Simulation summary

We ran r2SCAN meta-GGA on the tetragonal LaPa₃As (001) surface in I4/mmm and found that its surface energy γ is 0.62 J m-2. When the hexagonal NbAu₂ (101̄0) surface in P6/mmm is calculated with r2SCAN meta-GGA, the surface energy γ is 1.86 J m-2. We ran r2SCAN meta-GGA on the rhombohedral KBiTe₂ (101̄4) surface in R3̄m and found that its surface energy γ is 0.20 J m-2. We ran r2SCAN+rVV10 on the (0001) surface of Zr2Nb2Pb2C3 in P-3m1 and found that its surface energy γ is 0.24 J m-2.